formula, symmetry, theory, remark, result
Ag1 S2 V1, P63/mmc, DFT (r2SCAN), "With all its spins parallel, the crystal lies 24 meV per spin above this order in r2SCAN, which is far less than in the model. So its spins don't follow the model, and none of these values can be relied on", site-averaged V spin moment (incl. induced contributions) 0.60 μ_B
Hf2 N6 Nb1 Sc3, C2/m, hybrid DFT (HSE06), -, computed VBM–CBM gap 0.00 eV
Cu1 La1 Zn1, C2/m, DFT (r2SCAN), -, volume-specific absorption cross-section σ_abs/V of a small sphere in H₂O (400–700 nm) 21 μm²/μm³; volume-specific absorption cross-section σ_abs/V of a small sphere in H₂O (700–1350 nm) 4.7 μm²/μm³
AgMnP2S6, C2, hybrid DFT (HSE06), -, "computed smallest direct band-gap energy Eg,dir 0.50 eV"
Cu1 Hf6 Pd1, I4/mmm, DFT (r2SCAN), -, size of the Cu NMR quadrupolar coupling CQ 17.2 MHz; highest ν_NQR(Cu) 8.62 MHz
Te2Br (ditellurium bromide), Pnma, r2SCAN+rVV10, -, single-crystal elastic constant C44 23.5 GPa; single-crystal elastic constant C55 7.3 GPa; single-crystal elastic constant C66 9.0 GPa
BiMgAtO6, P312, DFT (r2SCAN), -, hole effective mass in the ab plane 0.62 m_e; effective mass of holes in the c direction 0.55 m_e
H18 N6 S7 Sb4 Zn1, P-1, r2SCAN+rVV10 shifted to the HSE06 gap, -, computed E_onset − Eg 0.12 eV; photon energy at which the direct absorption coefficient reaches 10 μm⁻¹ 2.78 eV; direct-transition absorption coefficient α(589 nm) 0.00 per μm; limiting efficiency of a 0.5-micrometre-thick solar cell based on the direct absorption spectrum 9.6 %
Ag8 La3 Zn3, C2/m, DFT (r2SCAN), -, computed VBM–CBM gap 0.00 eV
Ba2 Ce1 Cu2 Se5, C2/m, DFT (r2SCAN), -, r2SCAN band gap before spin-orbit correction 0.27 eV
Bi4 Ca2 Sc3, P21/c, r2SCAN+rVV10, -, log-log slope of magnetic moment versus volume 0.28; B 54.7 GPa
As1 Bi1 Y2, P63/mmc, r2SCAN+rVV10, -, DOS at the Fermi level (SOC included) 0.20 per eV per atom
Ac1 Cs4 Se8 U3, R-3m, r2SCAN+rVV10, -, shortest U–Se bond length 2.99 Å; shortest Ac–Se bond length 3.09 Å; shortest Cs–Se bond length 3.55 Å
Sc5 Si2 Te2, Cmce, DFT (r2SCAN), -, average Bader volume per Sc atom 12.3 Å³; average Bader volume per Si atom 28.4 Å³; average Bader volume per Te atom 37.2 Å³
Zn4As2P, Fd-3m, DFT (r2SCAN), -, electronic DOS at the Fermi energy 0.35 per eV per atom
Sc2Rh4ZnIn, R-3m, DFT (r2SCAN), -, N_3d(EF) of Sc in states/(eV·Sc atom) 0.31; N_4d(EF) of Rh in states/(eV·Rh atom) 0.28; N_3d(EF) of Zn in states/(eV·Zn atom) 0.007; N_5s(EF) of In in states/(eV·In atom) 0.075; N_5p(EF) of In in states/(eV·In atom) 0.35